Computed values

Crystal; Theory; Total energy change from the initial state [eV]
Si: the Si(001) surface with 1 B, 1 Cl and 2 Si added, structure 00817b; PBEsol; 0.29